Within DFT-LDA, Sn3S3Se2Te (Cm) is found to have a DOS within ~0.2 eV of EF of 0.100 states/eV per atom.
Within TASK, the (0001) surface of Ni3Ge2 (R-3m) (18.3 Å film) is found to have a DOS within ~0.2 eV of EF of 0.532 states/eV per atom.
Within HSE06 hybrid DFT, the (010) surface plane of La3Al3Si (Imm2) (11.0 Å thin film) is found to have a DOS within ~0.2 eV of EF of 0.597 states/eV per atom.
Within DFT (PBEsol), a (0001) surface slab of MgAg3 (about 7 Å thick, with copper in place of the outermost silver) (remark: doubtful) is found to have a DOS within ~0.2 eV of EF of 0.630 states/eV per atom.
LaScAgGa (F-43m) was studied in DFT (PBEsol), where its DOS within ~0.2 eV of EF equals 1.093 states/eV per atom, its average Fermi velocity equals 1.931 10⁵ m/s, its G_Hill equals 18.62 GPa, its Hill-averaged Young's modulus equals 51.29 GPa, its C11 equals 88.59 GPa and its C12 equals 60.53 GPa.
Within r2SCAN+SOC, the (10-10) surface plane of ScPd2Ga (P6_3/mmc) (3.7 Å thin film) is found to have a DOS within ~0.2 eV of EF of 0.629 states/eV per atom.
The (110) surface of Mg5PdAg4 (P4/mmm) (9.2 Å film) was studied in r2SCAN meta-GGA, where its DOS within ~0.2 eV of EF equals 0.424 states/eV per atom.
Within HSE06 hybrid DFT, the (10-10) surface of BaLaTe2 (R-3m) (4.0 Å film) is found to have a DOS within ~0.2 eV of EF of 0.574 states/eV per atom.
A (010) surface slab of HfAuN (≈10-Å-thick layer, indices in the ordered crystal's lattice basis) was studied in r2SCAN meta-GGA, where its DOS within ~0.2 eV of EF equals 0.265 states/eV per atom.
Within optB88-vdW, a (0001) surface slab of BaMo3Te3 (around 11 Å in thickness) is found to have a DOS within ~0.2 eV of EF of 0.576 states/eV per atom.
Co2GaGe2 (P-3m1) was studied in r2SCAN+rVV10, where its DOS within ~0.2 eV of EF equals 0.331 states/eV per atom.
The (100) surface plane of Zr5Ru (C2/m) (5.1 Å thin film) was studied in HSE06 hybrid DFT, where its DOS within ~0.2 eV of EF equals 1.191 states/eV per atom.